Simulation summary

PtPdZr$_2$GeSi (space group No. 25) was studied in PBE, where its hole eff. mass (directional harmonic avg.) equals 0.488 m0.

Within PBEsol, Sr5In4Al (space group P4/mmm) is found to have a frequency of the lowest Γ-point optical mode (negative values denote imaginary frequencies) of 40.55 1/cm.

Within LDA, sodium indium sulfide (NaInS$_2$) (space group No. 166) (biaxially strained by +3% in the (0001) plane) is found to have a calculated smallest valence-to-conduction band gap at the same k-point of 1.864 eV.

SbB$_5$P$_6$ (space group No. 38) was studied in rev-vdW-DF2, where its density of electronic states g(E) within roughly 0.4 eV on either side of the Fermi level equals 0.297 states/eV per atom.